{"formula": "TeSe2", "sg": "#5", "xc": "PBE+D3(BJ)", "remark": "doubtful: it relaxed to a cell whose proportions differ from the given one's by over 8%", "enthalpy of mixing ΔH_mix with respect to pure P3121 selenium and P3121 tellurium [meV per atom]": -23.47}